Computed values

θ-Al2O3 (No. 12), F substitutional on O paired with a missing O atom, charge 0, spin 1/2, on the O site with 3 Al at a mean 1.83 Å and the O site with 3 Al at a mean 1.79 Å, about C1 symmetry, nucleus: O with 4 Al at 1.84 to 2.00 Å, 3.21 Å from the atom with the most spin / PBEsol on HSE06 geometries / isotropic ¹⁷O hyperfine coupling a: -30.1 MHz / axial ¹⁷O hyperfine coupling b (A∥ = a + 2b): -3.28 MHz / quadrupole coupling eQVzz/h of ¹⁷O: -0.68 MHz / net spin on the atom (in its Voronoi cell): 0.026 electrons
wurtzite AlN, Li substitutional on Al paired with a missing N atom, charge -2, spin 1/2, about Cs symmetry, nucleus: N with 4 Al at 1.86 to 1.94 Å, 4.79 Å from the atom with the most spin, mean of 2 alike / r2SCAN on HSE06 geometries / quadrupole coupling eQVzz/h of ¹⁴N: 0.14 MHz / net spin on the atom (in its Voronoi cell): 0.051 electrons